First-principles data

optB88-vdW on rev-vdW-DF2 geometries predicts that an ordered monolayer of the sulfonic acid C6H6O3S (R-SO3H → RSO3* + H*, R = phenyl, H* on a surface anion) on clean rutile GeO2(110) slab (remark: not checked against measurements; sensitive to the slab's thickness; a small difference, which magnifies errors) has a ΔE per added molecule (2.80 → 3.74 molecules/nm², ΔE < 0 favorable) of -1.7 eV.
PBE0-D3(BJ)//ωB97X-D3(BJ) gives gas-phase oxidative addition of HCl at Rh(hfac)(CO) to form RhH(hfac)Cl(CO) (hfac: hexafluoroacetylacetonate) (remark: the same calculation in ωB97M-V missed its lab check on transition metals' reaction enthalpies) a ΔrH(298 K) of -112.2 kJ/mol.
rev-vdW-DF2 gives dissociation of adsorbed Zr(CH3)2 into adsorbed Zr(CH3) and CH3 on the Al-terminated (110) surface of D0₂₃ ZrAl3 (remark: this method missed its lab check; the saddle has no imaginary mode on a rigid slab) a reaction barrier measured from the adsorbed reactant of 0.98 eV.
r2SCAN+rVV10 predicts that the band of the symmetric C-H stretch of CH2 bonded to two C (mixed with the symmetric C-H stretch of CH3 bonded to C; one mode per cell) at the reacting site after the step O-H* + O-Si(nPr)Cl2* → (O)2Si(nPr)Cl* + HCl (earlier: Si(nPr)Cl3 binds at O-H and loses Cl as HCl) on OH-terminated amorphous SiO2 (4.1 OH nm⁻²) (cell covering 1.5 square nanometres) (remark: not checked against measurements; one small patch, and a learned potential made the glass; the product may have lower forms) has an IR band intensity per simulation cell (electric field along the surface normal) of 20 km/mol.
PBEsol at r2SCAN's lattice gives the P_Te-H_i complex in ZnTe (charge 0, C3v symmetry, local vibrational mode: the 2nd highest of 7 found about its light atoms, a bend or wag of H across its bond to P, 2-fold degenerate) (remark: the defect has a further local mode, which wasn't calculated) a harmonic wavenumber for a supercell of 64 lattice sites with single-k-point sampling of 513 1/cm.
DD-r2SCAN gives the Zn_Al-H_i complex in alpha-Al2O3 in R-3c, #167 (μ_tot(q = +2) = 2 μB, μ_tot(q = +1) = 1 μB) (remark: it has rearranged away from the named sites; such values missed their lab check) an energy released on relaxing charge state +2 from the equilibrium geometry of charge state +1 to its own of 1.78 eV and an energy released on relaxing charge state +1 from the equilibrium geometry of charge state +2 to its own of 1.64 eV.
r2SCAN meta-GGA gives N bound to the Si vacancy in WSi2 in I4/mmm, #139 (N coordinated by 1 Si and 4 W) a Bader charge on N of -1.78 e and a Bader atomic volume of nitrogen of 11.2 Å3.
PBEsol on rescaled r2SCAN geometries gives a suspended (110)-oriented film, 1.49 nm in thickness, of AuAl2 in Fm-3m, #225 (conduction along [1-10] at 300 K, 7 atomic planes thick) (remark: not checked against measurements) a width-normalised ballistic conductance for a chemical potential shift of -0.2 eV of 13.4 G₀/nm, a width-normalised ballistic conductance for a chemical potential shift of -0.1 eV of 13.3 G₀/nm, a width-normalised ballistic conductance for a chemical potential shift of +0.1 eV of 12.9 G₀/nm and a width-normalised ballistic conductance for a chemical potential shift of +0.2 eV of 12.0 G₀/nm.
ωB97M-V//ωB97X-D3(BJ) gives gaseous W(CO)5(PH3)⁻ (in loosely held pieces, anion of: pentacarbonyl(phosphine)tungsten) a lowest-energy spin multiplicity of 2.
B3LYP-D4/C-PCM gives the aqueous cleavage of the As-O bond of As(OH)2-OAs(OH)2 (a cluster model of the native oxide of a III-V compound of As) by OH⁻ (3 further explicit waters, etchant at 1 mol/L, associative path) (remark: this method missed its lab check) a Gibbs free energy increase at 25 °C between the two points that define the ωB97M-V barrier of 51.4 kJ/mol.
r2SCAN on HSE06 geometries gives the Si_As-V_Ga complex in GaAs (charge -1, spin 1/2, about Cs symmetry, nucleus: As with 4 Ga at 2.45 to 2.47 Å, 3.99 Å from the atom with the most spin, mean of 2 alike) (remark: this charge is never the stable one; the isotropic part lacks core polarization; in a test radical the isotropic part was over 25% off the all-electron value) an A_iso(⁷⁵As) of 42.9 MHz and an axial hyperfine interaction parameter b for ⁷⁵As (where A∥ = a + 2b) of 17.3 MHz.
r2SCAN meta-GGA gives the B_C-B_Si complex in β-SiC (3C polytype, charge -1, C3v symmetry, local vibrational mode: the 2nd highest of 2, 2-fold degenerate, in a phonon gap) a mode KE fraction on one C at 1.70 Å from defect B (max. of 3 values) of 0.21, a squared amplitude of the normalized mass-weighted eigenvector on a C atom 1.70 Å from the defect B, 2nd largest of 3 such values of 0.20, a mode KE fraction on one C at 1.70 Å from defect B (3rd highest of 3 values) of 0.20 and a kinetic energy distribution (KED) fraction of the mode for the defect B nearest C of 0.16.
r2SCAN meta-GGA predicts that an O atom (bonded to 1 Ga and 2 Zn at 1.81 to 1.92 Å) (the lower in coupling of 2 such) in amorphous Ga-Zn mixed oxide with a molar Ga-to-Zn ratio of 1:5 (quenched structure 6, no defects) (remark: such values missed their lab check; a learned potential made the glass) has a ¹⁷O quadrupolar coupling constant C_Q of 4.20 MHz and an asymmetry parameter η of the electric field gradient tensor of 0.71.
HSE06 hybrid DFT gives the Zn_Sn-H_i complex in rutile SnO2 (charge 0, spin 1/2, about C1 symmetry, nucleus: Sn with 6 O at 2.05 to 2.08 Å, 4.85 Å from the atom with the most spin) a net spin within the atom's Voronoi cell of 0.000 electrons and an atomic d spin population ρd (PAW sphere) of 0.001 electrons.
DFT-LDA gives 1L-In2Te3 (α-In2Se3 type) (in a form with sixfold metals and the middle anion centred (AbCaB), on its own relaxed lattice) (remark: not checked against measurements; the gap closes away from the polar form, so it's sensitive to the k-mesh) a total energy referenced to the polar state of 27.08 meV per 5-atom cell.
ωB97M-V/SMD//B3LYP-D4 predicts that the aqueous cleavage of the Si-Br bond of Si(SiH3)3-Br (a cluster model of silicon after a halogen's etch) by OH⁻ (4 further explicit waters, etchant at 1 mol/L, direct path with no adduct) (remark: this method missed its lab check; rough, as its top isn't a saddle) has an activation free energy at 25 °C (largest rise from the reactants or any earlier minimum) of 30.6 kJ/mol, a lg(k/s⁻¹) per bond from Eyring theory at 25 °C and c(etchant) = 1 mol/L of 7.4 and a decimal logarithm of the second-order Eyring rate coefficient per bond in dm³ mol⁻¹ s⁻¹ at 25 °C and infinite dilution of 7.4.
HSE06 hybrid DFT gives an O vacancy holding one H in amorphous Sn-Zn oxide (Sn:Zn = 1:2) (remark: a learned potential made the glass; not checked against measurements) a std. dev. over sites of the lowest single-hop barrier, H from metal to hydroxyl, charge +1 of 0.21 eV and a σ(Ea,min) over sites for a single metal-to-metal H hop, q = +1 of 0.61 eV.
r2SCAN meta-GGA gives the O_i-O_i complex in o-HfO2 in Pca21, #29 (charge +2, at a 3-fold site of O, C1 symmetry, atom: the O with the 3rd shortest nearest-neighbour distance of the defect's 3, with 1 O and 3 Hf as neighbours) a highest local vibrational mode (LVM) frequency with only this atom allowed to move of 701 1/cm, a single-atom vibrational frequency along the axis of intermediate stiffness with all other atoms frozen of 582 1/cm and a ν̃_E (softest axis, all other atoms fixed) of 352 1/cm.
ωB97M-V//r2SCAN+rVV10 predicts that the reaction H2 → H* + H* (dissociative adsorption) on uncovered monoclinic WO3(001) (cell cross-section 1.08 nm² parallel to the surface) (remark: r2SCAN+rVV10 missed its lab check on barriers) has an Ea from the adsorbed state of 1.25 eV, a transition-state energy relative to the separated reactants of 1.06 eV, an activation energy for the back reaction of 0.15 eV and a max(Ej − Ei) over all states i and later states j of the reaction path of 1.25 eV.
ωB97M-V//ωB97X-D3(BJ) (ωB97X-V for some structures) predicts that the gas-phase oxidative addition Ru(PhEt) + Cl2 → Ru(PhEt)Cl2 (PhEt: ethylbenzene) (remark: this method missed its lab check on transition metals' reaction enthalpies) has a ΔrH(298 K) of -497.7 kJ/mol, a Gibbs free energy of reaction at 100 °C and 1 bar of -436.7 kJ/mol, a Gibbs free energy of reaction at 200 °C and 1 bar of -419.7 kJ/mol, a Gibbs free energy of reaction at 300 °C and 1 bar of -402.7 kJ/mol and a Gibbs free energy of reaction at 400 °C and 1 bar of -385.7 kJ/mol.
HSE06-D3(BJ)//r2SCAN+rVV10 with a CCSD(T) cluster correction predicts that the etch step (*N)3Si(NH2) + HCl(g) → (*N)3SiCl + NH3(g) (HCl replacing NH2) on amorphous Si3N4 with 4.3 NH2 and 4.3 NH per nm² (at the Si that starts bonded to N at 1.72, N at 1.75, N at 1.77 and N at 1.77 Å, whose 1.72 Å bond breaks, 1.16 nm² cell) (remark: r2SCAN+rVV10 missed its lab check on barriers; a higher saddle may lie on the way; its edge-sharing tetrahedra may be unusually reactive; one patch of a glass that a learned potential made; one site of one small amorphous model; the saddle covers only a later part of the step; the surface is metastable, as it has a lower form) has an Ea (from the adsorbed state) of 1.85 eV and a transition-state energy relative to the separated reactants of 0.65 eV.
r2SCAN+rVV10 gives the reaction O-H* + O-ZnMe* → (O)2Zn* + CH4 (later ligand exchange; following O-H* + ZnMe2 → O-ZnMe* + CH4; the grafted Zn is bonded to one O and one OH of the surface) on hydroxylated wurtzite ZnO(0001), with 5.6 bridging OH per nm² (1.08 nm² cell) (remark: the polar slab has an unscreened field) a computed band gap of the thin slab before the reaction step (surface states included) of 1.54 eV and a computed E_LUMO − E_HOMO of the thin slab in the TS configuration (surface states counted) of 1.45 eV.
r2SCAN+rVV10 gives the reaction W(CO)6 → W(CO)5* + CO* (dissociative adsorption) on clean Au(111) (cell cross-section 1.16 nm² parallel to the surface) (remark: this method missed its lab check on barriers; a barrierless path may exist) an Ea from the adsorbed state of 0.64 eV, a transition-state energy relative to the separated reactants of 0.13 eV, an activation energy for the back reaction of 0.97 eV and a max(Ej − Ei) over all states i and later states j of the reaction path of 0.64 eV.
RPBE on r2SCAN+rVV10 geometries gives a shorted capacitor of polar (Pca21) Hf0.5Zr0.5O2 (111) between Rh(111) electrodes (6 cation planes thick, ordered alloy, fcc Rh strained to fit the film, abrupt single-domain model, polarization counted from cubic fluorite, with 1/2 O removed for each outermost cation at its top interface, polarized away from the top interface) (remark: not checked against measurements) a top-contact Schottky barrier for electrons minus that of the stoichiometric contact of -0.26 eV.
HSE06 ΔSCF on r2SCAN+rVV10 geometries predicts that an F atom (in C5HF6O2; bonded to C; one of 6 alike) of reacted hexafluoroacetylacetone (enol) (split into C5HF6O2 (on In) and H (on O)) on In2O3(111) (bixbyite, hydroxylated, bridging OH: 3.4 nm⁻²) (0.56 nm⁻² coverage) (remark: not checked against measurements; other products may be lower) has a core-level F 1s binding-energy shift relative to F bonded to C in gaseous Hhfac, a mean over 6 such atoms of -1.93 eV.
r2SCAN meta-GGA gives an O atom (bonded to 2 In and 2 Zn; 3.30 Å from the defect) at an O vacancy holding one H (charge -1; as H on metal; the missing O was bonded to 1 In and 3 Zn; nearest metals In at 1.6 Å, Zn at 2.0 Å, Zn at 2.0 Å, Zn at 2.2 Å and Zn at 3.1 Å) in amorphous InGaZnO_x (In/Ga/Zn molar ratio 2/1/3) (remark: not checked against measurements; a learned potential made the glass; it may ionize in a larger cell; metals trap two of the electrons, and in HSE06 such forms are almost never as stable as charge +1; without the cell's charged background, about 0.2 eV higher per unit of positive charge; with the core hole its sign may differ) an initial-state O 1s core-level binding energy shift relative to the O average in the defect-free film of -0.34 eV and an initial-state O 1s core-level binding energy shift relative to the same atom in the defect-free structure of 0.01 eV.
r2SCAN on HSE06 geometries predicts that La_Hf in zircon-type HfSiO4 (charge +1, spin 1, about C1 symmetry, nucleus: O with 1 Si at 1.60 Å, 1 Hf at 2.12 Å and 1 La at 2.44 Å, 2.42 Å from the atom with the most spin) (remark: the defect's images may have set the spin's place; in a test radical the isotropic part was over 25% off the all-electron value) has a ¹⁷O A_iso of -5.04 MHz and an anisotropic ¹⁷O hyperfine coupling constant b (A∥ = a + 2b) of -8.82 MHz.
LAK on r2SCAN geometries gives an O atom (bonded to 2 In and 2 Zn; 2.70 Å from the defect) at an O vacancy holding two H (charge +2; as one H on metal and a hydroxyl; the missing O was bonded to 4 In; nearest metals In at 1.9 Å, In at 2.0 Å, In at 2.4 Å, In at 2.6 Å and In at 3.3 Å) in amorphous In-Zn mixed oxide with a molar In-to-Zn ratio of 2:1 (remark: such values missed their lab check; a learned potential made the glass; includes a lasting rearrangement of the glass) a ¹⁷O quadrupolar coupling constant C_Q of 3.75 MHz.
ωB97M-V/SMD//B3LYP-D4 predicts that the formation of SiH(OH)3 and H2 from H2O and SiH2(OH)2 in aqueous solution (1 M undissociated species in pure water, implicit solvent only) (remark: checked against only a few measurements) has a ΔG of reaction (25 °C) of -91.4 kJ/mol and an electronic reaction energy ΔE of -78.9 kJ/mol.
PBE0-D3(BJ)/SMD//B3LYP-D4 predicts that water-induced Si–N bond scission in aqueous SiF3-N(CH3)2 (a molecular model of SiCN) (neat H₂O, associative path, 3 added explicit H₂O) (remark: this method missed its lab check; ωB97M-V's Si-N barriers are far below those from measured etch rates) has an activation free energy at 25 °C (largest rise from the reactants or any earlier minimum) of 45.9 kJ/mol and a per-bond log10 TST rate (rate in s⁻¹) in water alone at T = 25 °C of 4.8.
r2SCAN-D4/SMD//B3LYP-D4 predicts that the cleavage of the Ti–O bond by HF in water for the Ti(OH)3-OTi(OH)3 cluster model of TiO2 (with 1 additional explicit H₂O, etchant 1 mol/L, path beginning with the incoming ligand binding to the metal) (remark: this method missed its lab check; in ωB97M-V/SMD it lies below a neighboring minimum, so is no barrier from that side; includes the metal's uptake of water; the metal may hold too few waters; forms with a further bridge, which can be much lower, were left out) has a free energy of TS1 (Ti–F formation with H transfer) relative to the isolated reactants at 25 °C of 5.7 kJ/mol.
rev-vdW-DF2 gives the dissociation of adsorbed CH3CH2CH2C into adsorbed CH3CH2CHC and H on Mo/Si-terminated tetragonal MoSi2(110) (remark: not checked against measurements) an energy of reaction with all species adsorbed separately of 0.42 eV.